Simulation summary

At the rev-vdW-DF2 level, a sheet of NbS2H (space group R3m) (1 layer) shows an ionization energy of 6.89 eV.
According to DFT-PBEsol, Y3Ag8 intermetallic (space group #12) has a computed band gap of 0.00 eV.
At the PET-MAD-S 1.6 (machine-learned potential) level, the (11-20) surface of Nb2WCN2 (space group P-6m2) (5.9 Å film) shows a surface energy of 2.90 J/m2.
According to DFT-PBEsol, Pb2FeNbO6 (lead iron niobium oxide) (space group #139) (remark: not the ground state) has a density of states within about 0.4 eV of the Fermi level of 0.190 states/eV per atom, a spin polarisation near the Fermi level of 1.82 % and a largest spin moment on one atom of 3.826 μB. Experimentally, PbFe0.5Nb0.5O3 (alloy, rhombohedral perovskite, R3) has an ordered moment of 2.55 μB (polycrystal, for Fe, 4.2 K, neutron diffraction).
According to DFT-r2SCAN, neutral interstitial H in SrW4O12 (strontium tungsten oxide) (space group #229) (calculated in a cell of 34 atoms) (remark: doubtful: the cell's symmetry or starting geometry may have kept it from a lower structure) has a largest shift of a host atom of 0.009 Å.
At the DFT-r2SCAN level, Co-site Rh in MoIr2Co intermetallic (space group #63) (site fraction 1/8) shows a density of states within about 0.4 eV of the Fermi level of 0.799 states/eV per atom.
At the PET-OMat-S (machine-learned potential) level, Co12NiPd3 intermetallic (space group #187) shows an elastic Debye temperature of 434.3 K.
At the AM05 level, the (010) surface of AgF2 (space group Pbcn) (15.9 Å film) shows a work function of 7.10 eV.
At the DFT-r2SCAN level, Co-site Au in Co2CuSi2 (cobalt copper silicide) (space group #127) (site fraction 1/12) shows a lattice constant a of 6.632 Å, a lattice constant c of 2.589 Å, a mean distance from the doped site to its 13 nearest neighbours of 2.645 Å and a change in volume per atom of 3.328 %.
According to vdW-DF3-opt2, Ca4GeTe3Se2 (space group #1) (remark: doubtful: it includes the strain energy of another functional's geometry) has a formation energy of -1.48 eV/atom.
At the DFT-HSE06 level, a (11-20)-oriented surface of Co3Zn intermetallic (space group #166) (film thickness 5.0 Å) (remark: doubtful: it includes the strain energy of another functional's geometry) shows a surface energy of 1.72 J/m2.
At the SevenNet-0 (machine-learned potential) level, Sc4S5Se (space group #12) shows a shear modulus (Hill average) of 23.70 GPa, a Young's modulus (Hill average) of 59.88 GPa, a Poisson's ratio (Hill average) of 0.263, a longitudinal speed of sound in a polycrystal of 4.890 km/s, a transverse speed of sound in a polycrystal of 2.772 km/s and an elastic Debye temperature of 324.7 K.
According to DFT-HSE06, a (11-20)-oriented surface of SrAuP (strontium gold phosphide) (space group #194) (film thickness 6.5 Å) has a computed band gap of 0.59 eV.
According to PBEsol+DMFT, a (10-10)-oriented surface of Rh5Co intermetallic (space group #164) (film thickness 6.9 Å) has a largest lasting moment of a d shell in the paramagnet of 1.202 μB, a largest instantaneous moment of a d shell of 1.804 μB and a mass enhancement of the quasiparticles of 1.836.
According to DFT-PBEsol, Ba-site Rb in BaCaO2 (barium calcium oxide) (space group #62) (site fraction 1/8) (remark: doubtful: the moment doesn't fit the electron count, so bands are partly filled on this k-mesh) has a computed widest gap near the Fermi level of 2.949 eV and a computed gap between filled and empty levels of 0.000 eV.
At the PET-OMat-S (machine-learned potential) level, Sr-site K in SrZn2Al6 intermetallic (space group #123) (site fraction 1/4) shows a substitution energy of 1.42 eV.